First-principles data

## Pd2OF2 [I41/amd]
r2SCAN results
ΔEf: -0.97 eV/atom

## LiMn4As3 [I-4m2]
r2SCAN results
ΔEf: -0.49 eV/atom

## CsLuS2 [P63/mmc]
PBE results
ΔEf: -1.80 eV/atom

## α-LiFeO2-type lithium indate
r2SCAN results
ΔEf: -1.94 eV/atom

## Hg3MnS2F6 [P-3m1]
r2SCAN+rVV10 results
ΔEf: -1.68 eV/atom

## pre-perovskite PbTiO3 [I4/m]
r2SCAN+rVV10 results
ΔEf: -2.58 eV/atom
expt.: PbTiO3 (distorted CaTiO3 type, P4mm): formation enthalpy = -286.5 kcal/mol (298 K)

## cesium hexachloropalladate [I4/mmm]
r2SCAN+rVV10 results
ΔEf: -1.42 eV/atom

## Pb2(BF4)IF2 [Cmm2]
optB86b-vdW results
ΔEf: -2.36 eV/atom

## LaCeSb [I4/mmm]
r2SCAN results
ΔEf: -1.07 eV/atom

## Hf3TiGe2 [P42/mmc]
r2SCAN results
ΔEf: -0.69 eV/atom

## double perovskite Nd2NiRuO6
r2SCAN+U results
ΔEf: -2.56 eV/atom

## CsK2Ag3Sb2 [R-3m]
r2SCAN results
ΔEf: -0.45 eV/atom

## CrNi2B4 [Immm]
r2SCAN results
ΔEf: -0.29 eV/atom

## ThVN3 [R3c]
r2SCAN results
ΔEf: -1.49 eV/atom

## Mg2BeAs2 [P3m1]
r2SCAN+rVV10 results
ΔEf: -0.54 eV/atom

## Mn3GeTe2 [R-3m]
r2SCAN results
ΔEf: -0.30 eV/atom